First-principles data

GGA-PBEsol gives Ca2La2AlGaS8 (Pm, monoclinic) (remark: doubtful: the cell and its end members may not have kept one structure) a mixing energy relative to CaLaAlS4 and CaLaGaS4 in the P21/m structure of 0.101 meV/atom.